Computed values

We ran ωB97X-D3(BJ) on gaseous PtMe3(NH2) (name: amidotrimethylplatinum) and found that its shortest centre–ligand Pt–C bond distance is 2.002 angstrom, its longest Pt–C distance from the central atom to a ligand is 2.039 angstrom, its distance between the platinum and nitrogen atoms is 1.970 angstrom, its θ_min(C–Pt–C) is 79 deg, its maximum C–Pt–C valence angle is 95 deg and its min ∠C-Pt-N is 90 deg.